{"formula": "SnSi3", "sg": "P1", "case": "neutral Sn vacancy (site 2 of 2), 32-atom cell, Sn-rich", "xc": "PBEsol", "ΔEf [eV]": 3.04}
{"formula": "AuSn3Te4", "sg": "R3m", "case": "neutral Te-on-Sn antisite (site 1 of 3), 32-atom cell, from the pure elements", "xc": "PBEsol", "ΔEf [eV]": 0.78}
{"formula": "AuCu7Sn8", "sg": "P-3m1, trigonal", "case": "neutral Cu vacancy (site 2 of 4), 48-atom cell, from the pure elements", "xc": "PET-OMat-S (machine-learned potential)", "ΔEf [eV]": 0.51}
{"formula": "Co3In2O8", "sg": "C2/m, monoclinic", "case": "neutral In interstitial, 26-atom cell, from the pure elements", "xc": "r2SCAN", "remark": "doubtful: a label or description may not fit the structure that was computed", "ΔEf [eV]": 1.33}